First-principles data

amorphous InGaZnO4 (cooled at 3 K/ps), O atom (bonded to 2 In and 1 Ga at 1.83 to 2.12 Å), defect-free, quenched sample 2 by r²SCAN with semicore states (remark: such values missed their lab check; a learned potential made the glass) => ¹⁷O quadrupole coupling constant (C_Q) 5.61 MHz